LuCoGaO4 [Cm] was studied in DFT-HSE06, where its magnetic moment equals 0.0 μB per atom.